Relaxed structures from a DFT study of Ga on Si's site near the interface of Si3N4 on the polar faces of GaN

They can include metastable forms and reference structures, such as a clean host or a free molecule. Learned potentials proposed many of the starting structures, and made any amorphous part.

A periodic cell (Ga76H21N146Si49, charge +1), relaxed in r2SCAN:
292
Lattice="11.4786 0 0 -0.4415 11.4701 0 -0.2932 -0.2245 23.9293" pbc="T T T"
H 7.235 10.316 0.059
N 10.184 1.218 0.475
N 0.061 6.612 0.537
N 9.201 4.391 0.7
N 1.708 0.425 0.844
N 7.02 1.948 0.786
N 3.88 2.694 0.831
N 0.787 3.552 0.85
N 6.13 4.959 0.753
N 3.078 5.766 0.849
N 2.19 8.853 0.834
N 10.561 9.626 0.792
N 4.319 11.117 0.814
N 8.319 7.344 0.925
N 5.284 8.069 0.916
N 7.443 10.399 1.042
Ga 8.762 2.489 1.276
Ga 10.153 7.828 1.347
Ga 9.259 10.958 1.345
Ga 0.425 1.668 1.385
Ga 5.724 3.153 1.426
Ga 10.973 4.866 1.429
Ga 4.763 6.253 1.429
Ga 1.805 7.018 1.372
Ga 0.858 10.177 1.399
Ga 6.57 0.274 1.501
Ga 3.375 0.903 1.495
Ga 2.608 4.079 1.466
Ga 7.855 5.552 1.455
Ga 3.937 9.334 1.506
Ga 7.022 8.606 1.577
N 0.369 1.737 3.349
N 8.807 2.501 3.279
N 10.981 4.829 3.343
N 1.707 7.087 3.349
N 10.12 7.843 3.308
N 9.236 10.935 3.314
N 6.547 0.199 3.43
N 3.483 0.95 3.425
N 5.67 3.255 3.373
N 2.587 3.999 3.403
N 7.883 5.546 3.374
N 4.825 6.314 3.389
N 3.922 9.368 3.416
N 0.828 10.123 3.367
N 7.016 8.611 3.475
Ga 1.689 0.447 4.01
Ga 10.104 1.235 4.008
Ga 7.027 2 3.989
Ga 3.914 2.737 4.043
Ga 0.817 3.508 4.005
Ga 9.221 4.268 3.987
Ga 6.114 5.029 4.027
Ga 3.035 5.804 3.992
Ga -0.04 6.601 4.019
Ga 8.365 7.331 4.02
Ga 2.132 8.861 4.028
Ga 10.544 9.641 3.986
Ga 7.473 10.423 4.026
Ga 5.241 8.083 4.065
Ga 4.353 11.158 4.075
N 7.013 1.994 5.946
N 9.219 4.279 5.934
N 3.025 5.81 5.949
N 10.534 9.652 5.941
N 1.692 0.462 5.973
N 10.097 1.23 5.965
N 3.908 2.749 5.985
N 0.814 3.515 5.955
N 6.119 5.037 5.963
N -0.062 6.588 5.961
N 8.349 7.348 5.957
N 5.23 8.103 5.994
N 2.134 8.882 5.971
N 7.46 10.42 5.969
N 4.347 11.166 6.009
Ga 6.565 0.214 6.611
Ga 3.449 0.972 6.632
Ga 0.383 1.738 6.634
Ga 8.769 2.5 6.598
Ga 5.678 3.251 6.602
Ga 2.579 4.029 6.604
Ga 10.983 4.795 6.592
Ga 7.889 5.559 6.565
Ga 4.788 6.306 6.6
Ga 1.713 7.093 6.594
Ga 10.107 7.883 6.605
Ga 7.01 8.629 6.579
Ga 3.897 9.377 6.618
Ga 0.812 10.156 6.631
Ga 9.222 10.916 6.619
N 8.755 2.508 8.548
N 5.665 3.248 8.548
N 10.987 4.803 8.541
N 7.879 5.58 8.498
N 4.786 6.303 8.543
N 1.71 7.104 8.53
N 6.996 8.641 8.518
N 6.545 0.206 8.567
N 3.443 0.979 8.584
N 0.386 1.737 8.604
N 2.571 4.03 8.557
N 10.105 7.918 8.552
N 3.886 9.373 8.553
N 0.814 10.163 8.599
N 9.214 10.921 8.576
Ga 9.199 4.315 9.13
Ga 6.128 5.032 9.149
Ga -0.06 6.614 9.138
Ga 8.331 7.368 9.122
Ga 5.233 8.101 9.132
Ga 10.082 1.238 9.203
Ga 6.989 1.988 9.199
Ga 3.893 2.766 9.213
Ga 0.824 3.527 9.237
Ga 3.006 5.816 9.184
Ga 2.129 8.872 9.223
Ga 7.442 10.41 9.189
Ga 4.318 11.155 9.181
Ga 1.705 0.456 9.292
Ga 10.542 9.692 9.289
N 8.334 7.398 11.036
N 10.052 1.257 11.144
N 9.181 4.361 11.052
N 6.134 5.007 11.095
N 2.991 5.824 11.122
N -0.073 6.653 11.056
N 5.239 8.081 11.064
N 4.273 11.114 11.119
N 6.978 1.972 11.17
N 3.885 2.78 11.169
N 0.806 3.543 11.23
N 2.133 8.851 11.178
N 7.424 10.413 11.154
N 1.717 0.449 11.285
N 10.546 9.762 11.322
Ga 10.943 4.887 11.647
Ga 6.475 0.16 11.733
Ga 8.761 2.584 11.695
Ga 7.856 5.647 11.715
Ga 4.786 6.284 11.657
Ga 10.079 7.917 11.734
Ga 6.991 8.611 11.701
Ga 3.917 9.302 11.744
Ga 3.495 0.99 11.846
Ga 5.66 3.247 11.768
Ga 1.663 7.066 11.807
Ga 0.338 1.731 11.854
Ga 2.578 4.076 11.889
Ga 9.114 11.013 11.872
Ga 0.918 10.119 12.013
H 3.871 1.181 13.45
H 0.188 1.539 13.39
N 8.922 2.976 13.546
N 4.989 6.158 13.542
N 6.08 -0.043 13.566
N 10.765 5.222 13.576
N 8.053 5.811 13.635
N 9.977 7.846 13.633
N 6.967 8.336 13.598
N 1.382 7.136 13.729
N 4.028 8.711 13.733
N 5.54 3.186 13.849
N 2.895 4.323 13.759
N 8.98 0.002 13.954
H -0.047 4.554 13.993
N 1.544 9.823 13.967
H 6.507 3.437 14.087
Si 9.12 4.601 14.074
H 4.226 9.652 14.108
Si 8.377 7.456 14.156
Si 5.47 7.654 14.167
Si 4.496 4.723 14.278
Si -0.24 6.853 14.253
H 0.41 2.677 14.414
Si 5.528 1.331 14.515
Si 2.363 8.338 14.474
H 9.289 10.985 14.494
Si 8.793 1.727 14.689
Si 6.919 11.183 14.673
N 0.518 3.404 15.129
Si 2.135 3.933 15.23
N 7.202 1.407 15.254
Si 0.858 10.598 15.255
N 1.482 0.813 15.492
N 9.18 4.349 15.741
N 10.633 10.656 15.684
N 3.343 2.771 15.797
N 4.603 0.507 15.887
N 10.052 1.839 15.895
N 5.659 7.692 15.871
N 8.442 7.896 15.866
N 4.61 4.953 15.992
N -0.406 6.795 16.003
Si 10.575 3.455 16.148
N 6.569 10.254 16.067
Si 2.99 1.206 16.221
N 2.779 8.001 16.167
Si -0.143 0.818 16.263
H 9.039 5.14 16.354
N 1.909 5.23 16.411
Si 6.994 8.6 16.473
H 6.607 2.331 16.751
Si 4.564 3.453 16.808
Si 9.798 7.612 16.886
Si 4.364 7.932 16.902
N 1.245 10.012 16.892
Si 5.13 10.913 16.957
Si 0.459 5.737 17.14
Si 3.404 5.422 17.185
Si -0.401 10.215 17.303
N 5.943 2.738 17.435
N 4.168 9.578 17.521
N 11.062 4.159 17.601
Si 2.459 9.123 17.572
H 6.858 5.957 17.809
N 2.594 1.308 17.884
N 10.269 8.934 17.948
N -0.144 0.348 18.005
N 9.449 6.433 18.068
N 4.066 6.686 18.112
H 1.876 0.672 18.206
N 3.585 3.979 18.156
N 6.973 8.631 18.163
N 6.349 0.232 18.35
N 0.617 6.722 18.566
Si 7.989 5.981 18.748
Si 5.995 1.802 18.862
Si 2.813 2.663 18.868
Ga 7.279 10.471 18.883
Si 10.093 3.848 19.043
N 9.664 2.181 19.202
N 2.087 8.777 19.306
N 8.445 4.458 19.366
Si 10.604 6.468 19.373
Si 10.401 0.652 19.463
N 9.036 10.673 19.636
H 8.768 2.196 19.689
Si 6.54 8.035 19.703
Si 10.113 9.286 19.659
N 4.265 2.021 19.781
Si 4.274 6.176 19.812
Si 1.61 7.22 19.921
N 1.593 2.987 20.048
N 11.026 4.915 20.053
N 5.445 4.847 20.155
N 6.605 2.571 20.287
N 2.58 5.807 20.253
N 7.544 6.772 20.251
N 9.943 7.737 20.321
N 4.942 7.705 20.38
N 6.588 9.598 20.448
N 3.886 10.502 20.426
N 2.198 0.331 20.509
Si 7.176 4.213 20.46
Si 1.748 10.045 20.471
Si 1.22 4.616 20.617
N 0.025 9.877 20.565
Si 5.037 3.277 20.733
Si 3.845 0.637 20.752
Si 1.188 1.567 21.099
Si 4.933 9.299 21.062
H -0.329 10.662 21.126
N 11.056 0.916 21.193
Si 8.755 7.306 21.474
H 0.22 8.197 21.524
N 0.754 7.328 21.561
N 3.132 9.808 21.726
Si 7.349 10.002 21.953
N 8.402 0.211 22.212
N 7.376 4.342 22.203
N 4.538 3.547 22.343
N 0.831 4.782 22.322
N 9.603 5.966 22.35
N 4.191 0.92 22.397
N 8.282 8.66 22.363
Si 9.851 1.216 22.549
N 10.144 3.001 22.543
H 5.408 6.07 22.543
N 1.724 2.248 22.587
Si -0.112 6.193 22.648
N 5.564 9.985 22.573
H 7.64 0.705 22.696
Si 9 4.368 22.862
Si 5.778 4.701 22.942
Si 4.147 10.84 23.029
Si 3.459 2.354 23.055
Si 0.414 3.321 23.062
H 1.924 8.609 23.742
H 10.19 9.387 23.7
H 7.975 7.301 23.845
H 5.043 7.902 23.829

A periodic cell (Ga76H21N146Si49, charge -1), relaxed in r2SCAN:
292
Lattice="11.4786 0 0 -0.4415 11.4701 0 -0.2932 -0.2245 23.9293" pbc="T T T"
H 7.201 10.322 0.053
N 10.168 1.221 0.479
N 0.04 6.61 0.532
N 9.187 4.394 0.703
N 7.01 1.955 0.811
N 3.873 2.677 0.821
N 6.114 4.959 0.753
N 2.169 8.849 0.845
N 10.54 9.627 0.786
N 4.294 11.109 0.833
N 1.688 0.427 0.88
N 0.77 3.552 0.853
N 3.063 5.758 0.867
N 8.3 7.346 0.923
N 5.26 8.074 0.915
N 7.416 10.403 1.038
Ga 8.754 2.488 1.262
Ga 1.79 7.025 1.34
Ga 10.137 7.826 1.328
Ga 9.232 10.961 1.322
Ga 0.403 1.67 1.379
Ga 5.703 3.153 1.413
Ga 2.6 4.058 1.442
Ga 10.962 4.871 1.416
Ga 7.839 5.553 1.442
Ga 4.752 6.258 1.41
Ga 0.847 10.166 1.383
Ga 6.519 0.268 1.461
Ga 3.372 0.891 1.488
Ga 3.909 9.338 1.511
Ga 6.998 8.61 1.559
N 8.797 2.501 3.282
N 10.969 4.829 3.341
N 1.693 7.084 3.344
N 10.106 7.841 3.302
N 9.22 10.934 3.308
N 6.531 0.198 3.419
N 3.47 0.949 3.433
N 0.353 1.739 3.356
N 5.654 3.256 3.374
N 2.575 3.992 3.396
N 7.87 5.545 3.371
N 4.815 6.314 3.385
N 3.909 9.363 3.433
N 0.811 10.118 3.369
N 7.001 8.61 3.468
Ga 1.676 0.444 3.994
Ga 10.089 1.232 3.999
Ga 7.014 1.995 3.966
Ga 3.901 2.734 4.035
Ga 0.806 3.508 3.993
Ga 9.21 4.267 3.976
Ga 6.101 5.028 4.016
Ga 3.022 5.801 3.967
Ga -0.051 6.601 4.006
Ga 8.352 7.332 4.005
Ga 2.118 8.856 4.018
Ga 10.528 9.64 3.972
Ga 7.455 10.426 4.006
Ga 5.229 8.081 4.058
Ga 4.343 11.156 4.066
N 7.004 1.991 5.938
N 9.21 4.278 5.931
N 3.016 5.807 5.94
N 10.523 9.649 5.937
N 1.681 0.458 5.969
N 10.087 1.226 5.964
N 3.898 2.747 5.985
N 0.805 3.513 5.952
N 6.111 5.035 5.959
N -0.072 6.586 5.957
N 8.34 7.346 5.951
N 5.223 8.098 5.994
N 2.124 8.878 5.97
N 7.45 10.418 5.962
N 4.339 11.164 6.009
Ga 6.556 0.212 6.601
Ga 3.439 0.968 6.624
Ga 0.374 1.734 6.624
Ga 8.758 2.497 6.588
Ga 5.67 3.247 6.592
Ga 2.57 4.028 6.595
Ga 10.974 4.793 6.584
Ga 7.88 5.558 6.557
Ga 4.778 6.302 6.592
Ga 1.706 7.089 6.585
Ga 10.098 7.88 6.597
Ga 7.002 8.628 6.571
Ga 3.887 9.374 6.609
Ga 0.802 10.151 6.621
Ga 9.211 10.912 6.612
N 8.75 2.506 8.542
N 5.66 3.244 8.542
N 10.982 4.8 8.537
N 7.873 5.576 8.493
N 4.781 6.299 8.539
N 1.706 7.1 8.526
N 10.101 7.914 8.547
N 6.992 8.638 8.515
N 3.881 9.368 8.549
N 6.54 0.203 8.563
N 3.437 0.974 8.579
N 0.379 1.734 8.597
N 2.566 4.026 8.552
N 0.807 10.155 8.593
N 9.208 10.916 8.572
Ga 9.195 4.313 9.127
Ga 6.123 5.026 9.147
Ga -0.063 6.61 9.135
Ga 8.327 7.363 9.118
Ga 5.227 8.098 9.128
Ga 10.077 1.234 9.198
Ga 6.984 1.986 9.194
Ga 3.888 2.76 9.211
Ga 0.819 3.523 9.234
Ga 3.001 5.811 9.182
Ga 2.124 8.868 9.223
Ga 7.437 10.408 9.189
Ga 4.312 11.151 9.18
Ga 1.697 0.448 9.286
Ga 10.538 9.688 9.29
N 9.182 4.359 11.048
N 8.335 7.391 11.03
N 10.048 1.252 11.138
N 6.134 5 11.093
N 2.99 5.819 11.119
N -0.071 6.648 11.053
N 5.239 8.076 11.059
N 4.271 11.109 11.116
N 6.979 1.972 11.162
N 3.882 2.772 11.162
N 0.805 3.537 11.225
N 2.134 8.846 11.178
N 7.421 10.412 11.154
N 1.706 0.436 11.266
N 10.545 9.755 11.321
Ga 6.469 0.164 11.735
Ga 8.762 2.582 11.694
Ga 10.945 4.883 11.652
Ga 7.856 5.644 11.723
Ga 4.786 6.28 11.656
Ga 10.08 7.909 11.737
Ga 6.993 8.605 11.698
Ga 0.338 1.721 11.85
Ga 5.653 3.237 11.769
Ga 1.664 7.062 11.815
Ga 3.919 9.298 11.754
Ga 3.477 0.979 11.86
Ga 2.579 4.069 11.892
Ga 9.115 11.009 11.881
Ga 0.921 10.112 12.029
H 3.74 1.133 13.432
H 0.197 1.528 13.385
N 8.941 2.971 13.541
N 5 6.152 13.535
N 6.099 -0.005 13.569
N 10.774 5.219 13.579
N 8.065 5.806 13.64
N 9.986 7.84 13.631
N 6.981 8.325 13.586
N 1.387 7.131 13.73
N 4.042 8.706 13.732
N 2.896 4.328 13.756
N 9.013 -0.01 13.945
N 5.548 3.174 13.854
H -0.039 4.549 14.001
N 1.555 9.81 13.976
H 6.515 3.445 14.076
Si 9.133 4.596 14.082
H 4.235 9.64 14.125
Si 8.389 7.457 14.172
Si 5.488 7.646 14.17
Si 4.494 4.726 14.284
Si -0.232 6.852 14.268
H 0.426 2.669 14.429
Si 2.374 8.325 14.494
H 9.318 10.973 14.495
Si 5.602 1.352 14.571
Si 8.836 1.72 14.69
Si 6.947 11.175 14.668
N 0.527 3.41 15.127
Si 2.142 3.94 15.241
N 7.257 1.404 15.261
Si 0.892 10.59 15.28
N 1.511 0.808 15.484
N 9.19 4.337 15.745
N 10.67 10.646 15.705
N 3.35 2.78 15.79
N 4.644 0.536 15.892
N 10.089 1.832 15.886
N 5.688 7.672 15.862
N 8.46 7.907 15.873
N 4.603 4.962 15.985
N -0.404 6.798 16.009
N 6.59 10.238 16.036
Si 3.012 1.214 16.225
Si 10.592 3.452 16.162
N 2.788 7.976 16.169
Si -0.109 0.81 16.283
H 9.039 5.122 16.366
N 1.904 5.235 16.412
Si 7.006 8.598 16.496
H 6.641 2.402 16.78
Si 4.56 3.467 16.818
Si 9.814 7.633 16.912
Si 4.384 7.923 16.886
N 1.295 10.015 16.916
Si 5.182 10.924 16.967
Si 3.4 5.437 17.191
Si 0.458 5.743 17.158
Si -0.353 10.221 17.339
N 5.949 2.777 17.443
N 4.206 9.574 17.439
N 11.062 4.167 17.609
Si 2.505 9.121 17.625
H 6.869 5.962 17.806
N 2.608 1.34 17.874
N -0.125 0.364 18.006
N 10.312 8.939 17.968
N 3.575 3.992 18.148
N 9.451 6.452 18.084
N 4.091 6.685 18.104
N 6.971 8.634 18.175
N 6.472 0.29 18.268
H 2.069 0.6 18.301
N 0.614 6.724 18.575
Si 7.979 6.03 18.767
Si 6.006 1.806 18.861
Si 2.832 2.672 18.89
Ga 7.318 10.482 18.923
Si 10.088 3.864 19.06
N 9.678 2.191 19.206
N 2.168 8.726 19.329
N 8.448 4.496 19.382
Si 10.603 6.489 19.402
Si 10.433 0.66 19.481
H 8.773 2.192 19.676
Si 6.477 8.098 19.746
Si 10.21 9.312 19.705
N 9.095 10.674 19.652
N 4.289 2.052 19.768
Si 4.276 6.213 19.827
Si 1.62 7.216 19.934
N 3.921 10.613 20.035
N 1.606 2.995 20.063
N 11.028 4.923 20.063
N 5.444 4.863 20.171
N 2.583 5.795 20.248
N 6.623 2.586 20.282
N 7.509 6.816 20.255
N 9.929 7.762 20.34
N 4.892 7.75 20.389
N 6.537 9.66 20.433
N 2.224 0.353 20.527
Si 7.17 4.231 20.459
Si 1.23 4.617 20.621
N 0.171 9.849 20.553
Si 2.045 10.04 20.576
Si 3.904 0.584 20.68
Si 5.043 3.281 20.73
Si 4.686 9.422 21.031
Si 1.217 1.552 21.115
H -0.178 10.613 21.134
N 11.067 0.93 21.204
N 0.732 7.297 21.542
Si 8.717 7.345 21.473
H 0.297 8.226 21.527
Si 7.236 10.005 21.956
N 3.017 9.558 22.084
N 8.382 0.22 22.206
N 7.363 4.351 22.21
N 4.543 3.519 22.346
N 0.818 4.78 22.328
N 4.179 0.861 22.378
N 9.579 5.978 22.35
N 8.21 8.67 22.382
Si 9.835 1.212 22.523
N 1.716 2.249 22.608
N 10.126 3.004 22.55
H 5.373 6.062 22.552
Si -0.134 6.195 22.622
N 5.512 10.014 22.553
H 7.616 0.739 22.654
Si 8.987 4.378 22.856
Si 5.759 4.693 22.933
Si 3.469 2.292 23.03
Si 4.001 10.716 23.008
Si 0.406 3.316 23.056
H 2.014 8.693 23.749
H 10.173 9.389 23.694
H 7.952 7.321 23.842
H 4.993 7.94 23.826

A periodic cell (Ga76H21N146Si49, charge -1), relaxed in r2SCAN:
292
Lattice="11.4786 0 0 -0.4415 11.4701 0 -0.2932 -0.2245 23.9293" pbc="T T T"
H 7.229 10.33 0.025
N 10.17 1.239 0.466
N 0.039 6.63 0.548
N 9.19 4.405 0.693
N 7.003 1.971 0.812
N 3.854 2.723 0.849
N 0.772 3.57 0.845
N 6.138 4.986 0.762
N 2.173 8.863 0.828
N 10.543 9.64 0.782
N 4.309 11.102 0.794
N 1.692 0.441 0.853
N 3.063 5.782 0.872
N 8.309 7.36 0.925
N 5.269 8.085 0.891
N 7.422 10.413 1.015
Ga 8.75 2.502 1.252
Ga 10.139 7.843 1.339
Ga 9.235 10.978 1.312
Ga 0.407 1.686 1.366
Ga 5.702 3.18 1.409
Ga 10.957 4.879 1.416
Ga 4.762 6.267 1.405
Ga 1.787 7.035 1.359
Ga 0.845 10.188 1.378
Ga 6.533 0.278 1.451
Ga 3.381 0.908 1.453
Ga 2.59 4.089 1.463
Ga 7.852 5.566 1.452
Ga 7.005 8.623 1.549
Ga 3.922 9.347 1.487
N 0.358 1.746 3.344
N 8.8 2.509 3.276
N 10.97 4.836 3.34
N 1.694 7.095 3.349
N 10.108 7.851 3.307
N 9.223 10.941 3.299
N 6.535 0.202 3.407
N 3.476 0.953 3.408
N 5.657 3.266 3.372
N 2.573 4.007 3.409
N 7.878 5.554 3.377
N 4.819 6.322 3.381
N 3.911 9.368 3.409
N 0.816 10.127 3.358
N 7.004 8.618 3.458
Ga 1.683 0.454 3.984
Ga 10.093 1.24 3.991
Ga 7.016 2.001 3.958
Ga 3.904 2.739 4.026
Ga 0.805 3.514 3.996
Ga 9.213 4.272 3.979
Ga 6.105 5.036 4.016
Ga 3.027 5.812 3.975
Ga -0.051 6.607 4.011
Ga 8.353 7.34 4.009
Ga 2.123 8.866 4.015
Ga 10.532 9.65 3.97
Ga 7.458 10.431 4.002
Ga 5.231 8.088 4.051
Ga 4.345 11.162 4.053
N 7.006 1.99 5.931
N 9.213 4.278 5.932
N 3.02 5.809 5.943
N 10.526 9.65 5.932
N 1.685 0.459 5.959
N 10.091 1.226 5.956
N 3.9 2.746 5.977
N 0.807 3.514 5.953
N 6.113 5.036 5.958
N -0.068 6.586 5.959
N 8.342 7.348 5.952
N 5.225 8.099 5.986
N 2.128 8.879 5.965
N 7.453 10.417 5.956
N 4.341 11.163 5.997
Ga 6.558 0.212 6.596
Ga 3.443 0.968 6.619
Ga 0.377 1.734 6.621
Ga 8.761 2.495 6.585
Ga 5.672 3.246 6.589
Ga 2.574 4.027 6.596
Ga 10.977 4.792 6.588
Ga 7.883 5.556 6.559
Ga 4.782 6.303 6.594
Ga 1.71 7.089 6.588
Ga 10.101 7.881 6.597
Ga 7.002 8.628 6.572
Ga 3.891 9.374 6.607
Ga 0.806 10.153 6.617
Ga 9.214 10.913 6.608
N 8.753 2.498 8.537
N 5.662 3.237 8.539
N 10.986 4.793 8.538
N 7.875 5.567 8.494
N 4.783 6.29 8.54
N 1.711 7.092 8.528
N 10.104 7.907 8.546
N 6.992 8.63 8.514
N 3.885 9.359 8.545
N 6.543 0.197 8.557
N 3.439 0.969 8.572
N 0.382 1.729 8.593
N 2.57 4.02 8.553
N 0.81 10.149 8.586
N 9.209 10.91 8.567
Ga 9.2 4.303 9.128
Ga -0.06 6.603 9.136
Ga 8.329 7.355 9.116
Ga 5.228 8.085 9.134
Ga 10.08 1.228 9.197
Ga 6.987 1.98 9.19
Ga 3.891 2.752 9.214
Ga 0.826 3.516 9.239
Ga 6.124 5.018 9.152
Ga 3.005 5.803 9.192
Ga 2.127 8.862 9.221
Ga 7.438 10.4 9.188
Ga 4.313 11.143 9.174
Ga 1.7 0.443 9.28
Ga 10.54 9.682 9.286
N 9.19 4.341 11.049
N 8.337 7.375 11.027
N 10.053 1.241 11.134
N 6.135 4.982 11.099
N 2.992 5.803 11.132
N -0.067 6.634 11.053
N 5.235 8.049 11.065
N 4.269 11.095 11.106
N 6.984 1.961 11.156
N 3.886 2.758 11.164
N 0.815 3.526 11.233
N 2.135 8.834 11.175
N 7.422 10.395 11.152
N 1.704 0.425 11.254
N 10.545 9.743 11.314
Ga 6.467 0.154 11.721
Ga 8.766 2.565 11.7
Ga 10.951 4.869 11.657
Ga 7.862 5.623 11.716
Ga 4.786 6.25 11.687
Ga 10.083 7.896 11.73
Ga 6.99 8.585 11.695
Ga 3.922 9.285 11.749
Ga 0.342 1.709 11.85
Ga 5.656 3.217 11.779
Ga 1.666 7.052 11.818
Ga 3.475 0.963 11.861
Ga 2.591 4.053 11.917
Ga 9.117 10.998 11.878
Ga 0.92 10.104 12.018
H 3.698 1.102 13.43
H 0.207 1.511 13.385
N 6.093 -0.016 13.548
N 8.949 2.946 13.549
N 10.783 5.203 13.585
N 8.072 5.771 13.628
N 4.995 6.097 13.573
N 9.984 7.819 13.622
N 6.97 8.271 13.575
N 1.387 7.128 13.735
N 4.041 8.682 13.726
N 2.922 4.282 13.784
N 9.025 -0.024 13.929
N 5.559 3.132 13.863
H -0.029 4.535 14.009
N 1.546 9.812 13.962
H 6.527 3.391 14.09
Si 9.142 4.57 14.084
Si 8.389 7.419 14.15
H 4.253 9.613 14.118
Si 5.476 7.604 14.173
Si 4.525 4.656 14.344
Si -0.232 6.84 14.27
H 0.427 2.651 14.454
Si 2.371 8.333 14.486
H 9.322 10.952 14.484
Si 5.607 1.323 14.585
Si 6.954 11.149 14.625
Si 8.835 1.702 14.707
N 0.527 3.4 15.143
N 7.258 1.363 15.258
Si 2.148 3.913 15.259
Si 0.879 10.591 15.265
N 1.507 0.799 15.505
N 9.193 4.326 15.75
N 10.655 10.64 15.693
N 3.332 2.751 15.837
N 8.458 7.85 15.848
N 4.636 0.473 15.876
N 10.088 1.828 15.911
N 5.661 7.626 15.868
N 6.582 10.145 15.93
N -0.406 6.795 16.016
N 4.664 4.855 16.066
Si 10.598 3.453 16.181
N 2.795 8.032 16.165
Si -0.11 0.8 16.297
Si 3.011 1.183 16.265
H 9.025 5.111 16.366
N 1.923 5.264 16.379
Si 7.005 8.537 16.453
Si 9.786 7.592 16.912
Si 4.376 7.929 16.9
N 1.276 10.014 16.9
Si 5.26 10.884 16.916
Si 4.502 3.369 16.962
H 6.407 2.127 17.082
Si 3.412 5.413 17.195
Si 0.48 5.754 17.154
Si -0.375 10.194 17.318
N 4.23 9.583 17.508
N 11.069 4.197 17.618
Si 2.508 9.161 17.606
N 5.67 2.442 17.714
H 6.82 5.935 17.842
N 2.602 1.345 17.921
N -0.134 0.321 18.013
N 10.293 8.916 17.966
N 6.755 0.221 18.067
N 9.404 6.424 18.094
N 4.049 6.7 18.099
N 7.023 8.573 18.13
N 3.457 4.015 18.186
H 2.08 0.594 18.345
N 0.609 6.747 18.587
H 8.742 2.107 18.807
Si 7.93 5.984 18.802
Ga 7.441 10.4 18.788
Si 2.679 2.724 18.934
Si 5.877 1.291 19.124
Si 10.075 3.869 19.073
N 9.685 2.187 19.179
N 2.119 8.841 19.346
N 8.382 4.416 19.354
Si 10.573 6.504 19.377
Si 10.42 0.664 19.477
Si 6.502 8.102 19.715
Si 10.163 9.296 19.703
N 9.114 10.665 19.655
Si 4.282 6.275 19.827
Si 1.615 7.258 19.945
N 5.006 -0.08 19.98
N 1.325 3.012 19.988
N 3.848 2.285 20.096
N 10.954 4.97 20.079
N 5.434 4.896 20.167
N 2.568 5.843 20.273
N 7.509 6.835 20.268
N 9.925 7.755 20.338
N 4.889 7.887 20.298
N 6.415 2.47 20.36
Si 7.13 4.031 20.436
N 6.628 9.689 20.359
N 2.178 0.311 20.523
Si 1.147 4.646 20.617
Si 1.77 10.05 20.616
Si 4.915 3.363 20.749
N 0.041 9.848 20.68
Si 3.81 0.733 20.805
Si 4.843 9.722 20.83
Si 1.173 1.588 21.084
N 11.049 0.933 21.193
H -0.327 10.664 21.185
Si 8.704 7.356 21.474
N 0.73 7.35 21.58
H 0.211 8.231 21.55
N 3.176 9.863 21.708
Si 7.296 10.063 21.904
N 8.399 0.265 22.172
N 7.375 4.288 22.182
N 0.791 4.819 22.33
N 4.53 3.635 22.412
N 9.562 6.007 22.371
N 8.238 8.718 22.361
N 4.1 0.943 22.486
Si 9.83 1.247 22.507
N 10.135 3.026 22.538
N 5.568 10.152 22.454
H 7.601 0.788 22.55
N 1.708 2.304 22.562
H 5.512 6.122 22.565
Si -0.151 6.226 22.645
Si 8.982 4.387 22.839
Si 5.801 4.722 22.935
Si 0.396 3.346 23.048
Si 4.083 10.828 22.966
Si 3.451 2.408 23.055
H 1.941 8.638 23.735
H 10.163 9.393 23.69
H 7.966 7.312 23.843
H 5.016 7.923 23.8
